When PbZnO$_2$ in P4mm (-1% strain applied along the [100] axis) is calculated with rev-vdW-DF2 (remark: doubtful), the hole eff. mass (directional harmonic avg.) is 0.882 m_e.

When GeBi$_4$Te$_7$ in P$\bar{3}$m1 ((0001) plane strained biaxially by +3%, remaining dimensions unchanged) is calculated with LDA, the hole eff. mass (directional harmonic avg.) is 0.128 m_e.

When ZnGeN$_2$ in P2$_1$/c (-1% strain applied along the [100] axis) is calculated with LDA, the hole eff. mass (directional harmonic avg.) is 1.349 m_e, the strain energy E$_s$ is 0.723 meV atom⁻¹ and the σ (uniaxial, tension positive) is -1.990 GPa.

We ran PBEsol on Ga$_3$P$_2$As in Cc (biaxially strained by -3% in the (001) plane) and found that its hole eff. mass (directional harmonic avg.) is 0.191 m_e, its strain energy E$_s$ is 23.63 meV atom⁻¹ and its mean in-plane stress σ$_∥$ (positive = tensile) is -6.170 GPa.

We ran r2SCAN on Li2BaTa2O7 in I4/mmm (-1.5% uniaxial strain along [110]) and found that its hole eff. mass (directional harmonic avg.) is 1.397 m_e, its strain energy E$_s$ is 2.339 meV atom⁻¹ and its σ (uniaxial, tension positive) is -3.983 GPa.

When ordered Hf$_{0.25}$Zr$_{0.5}$Ti$_{0.25}$O$_2$ in C222 (biaxially strained by +1% in the (001) plane) is calculated with r2SCAN (remark: doubtful), the hole eff. mass (directional harmonic avg.) is 3.008 m_e.

We ran GFN1-xTB (tight binding) on ordered MoSe$_{1.75}$Te$_{0.25}$ in Cm (under uniaxial strain of +2% in the [001] direction, other dimensions fixed) and found that its hole eff. mass (directional harmonic avg.) is 2.307 m_e.

We ran PBE+D3(BJ) on NaMgBO3 in C2/c (+1% uniaxial strain along [100]) and found that its hole eff. mass (directional harmonic avg.) is 1.581 m_e.